Simulation summary

formula, symmetry, method, plasma frequency [eV], rms Fermi velocity [×10⁵ m/s], resistivity times mean free path [×10⁻¹⁶ Ω m²], lowest plasma frequency [eV], highest plasma frequency [eV], resistivity times mean free path along best axis [×10⁻¹⁶ Ω m²]
tetragonal Zn2IrNi9, P4/mmm, r2SCAN meta-GGA, 4.46, 3.28, 9.64, 3.95, 4.69, 8.37
orthorhombic RuW2B2, Pnnm, r2SCAN meta-GGA, 3.46, 2.93, 13.6, 2.88, 3.83, 10.4
Zr2Ti3Ru, R-3m, r2SCAN meta-GGA, 2.75, 2.22, 15.7, 2.59, 3.05, 12.7
hexagonal Sn6Fe6Sc, P6/mmm, r2SCAN meta-GGA, 2.29, 2.68, 27.5, 2.13, 2.57, 26.1
hexagonal CuNiCa2P2, P-6m2, r2SCAN meta-GGA, 3.73, 5.92, 22.9, 0.49, 4.56, 15.6
orthorhombic Ag2PdLa, Cmcm, r2SCAN meta-GGA, 3.66, 5.35, 20.5, 2.38, 4.26, 15.5
rhombohedral ZnFe8Hf3, R3m, r2SCAN meta-GGA, 2.83, 2.28, 17.5, 2.62, 2.93, 16.2
Ag7Au4Sb, C2/m, r2SCAN meta-GGA, 5.97, 10.0, 14.4, 5.61, 6.16, 13.7
rhombohedral Ag4Sb3Se8, R-3m, r2SCAN+rVV10, 2.52, 3.20, 26.9, 2.43, 2.57, 26.0
trigonal InZnAg, P3m1, r2SCAN meta-GGA, 9.04, 13.5, 8.39, 7.95, 9.54, 7.59
tetragonal CuRu4Y5, P4/mmm, r2SCAN meta-GGA, 4.92, 5.97, 12.9, 4.78, 5.20, 12.6
tetragonal BiGaIn, I4mm, r2SCAN+rVV10, 8.88, 12.7, 8.50, 8.06, 9.27, 7.78
tetragonal Al2Ir2MnTi2Mg, P-4m2, r2SCAN meta-GGA, 1.45, 2.19, 53.5, 1.28, 1.53, 48.4
CaNiPdGa2, I-4m2, r2SCAN meta-GGA, 4.70, 5.41, 13.5, 4.48, 5.11, 13.3
Y5CuTe4, I4/m, r2SCAN+rVV10, 1.77, 3.24, 53.4, 1.56, 1.87, 50.5
Fe4Pd5Pt, P4/mmm, r2SCAN meta-GGA, 6.24, 5.62, 8.41, 4.94, 6.79, 6.72